the reaction Ru(PhEt)(chd)* → Ru(cyclo[C(CHCH3)CHCHCHCHCH])(chd)* + H* on Ru(0001) precovered with 10.1 H per nm², 1.59 nm² cell, PhEt: ethylbenzene, chd: 1,3-cyclohexadiene
functional: harmonic transition-state theory on rev-vdW-DF2
remark: this method missed its lab check on clean surfaces' barriers; the search may have missed a lower arrangement of the layer; any barrier to entering the layer is left out; may be too fast, as any rise to the separated fragments isn't counted
log10(reaction probability per collision from the gas) at 300 °C, site blocking by the layer ignored: 0.0

the reaction AlH3(N(CH3)3)* → AlH3* + N(CH3)3* on Al-terminated θ-CuAl2(001) precovered with 2.2 acac per nm², 1.83 nm² cell, acac: acetylacetonate
functional: harmonic transition-state theory on r2SCAN+rVV10//rev-vdW-DF2
remark: the same calculation in rev-vdW-DF2 missed its lab check on clean surfaces' barriers; the layer has a lower arrangement that the search missed; the surface itself rearranges; the layer rearranges into a higher form than its reference, and a lower one may exist; only an estimate, as no saddle converged; may be too fast, as any rise to the separated fragments isn't counted
log10(reaction probability per collision from the gas) at 300 °C, site blocking by the layer ignored: -1.1